At the RPBE on rescaled r²SCAN geometries level, cleavage along the (100) plane of Ru1 Ti1 [Pm-3m] (stepped cleavage surface, 3.07 Å × 6.13 Å surface cell) (remark: not checked against measurements) shows a relaxed work of separation W_sep for the lowest-energy structure found with r2SCAN (both surfaces combined) of 5.08 J/m^2.